First-principles data

Compound, Case, Method, Remark, Result
amorphous indium-gallium oxide (2:1 In:Ga), "O atom (bonded to 3 In and 1 Ga; 2.97 Å from the defect) at interstitial H (charge -1; as a hydroxyl; nearest metals Ga at 2.6 Å, In at 2.7 Å, In at 2.7 Å, In at 2.8 Å and Ga at 3.0 Å)", LAK on r2SCAN geometries, "such values missed their lab check; a learned potential made the glass; it may ionize in a larger cell; metals trap two of the electrons, and in HSE06 such forms are almost never as stable as charge +1", ¹⁷O quadrupolar coupling constant C_Q -2.80 MHz
HBr-modified Si(100) (3.4 HBr nm⁻² added to the bare p(2×2) buckled-dimer surface), "recoil ejection of H from the surface, hydrogen at a depth of 0.62 Å from the slab's highest atom, attached through 1 H–Si bond, recoiling perpendicularly outward, 0 K, 1.18 nm² cell", PBEsol on r2SCAN geometries, the same calculation in r2SCAN missed its lab check on differences between elements' cohesive energies, energy cost of removing a neutral hydrogen atom with all atomic positions fixed 3.52 eV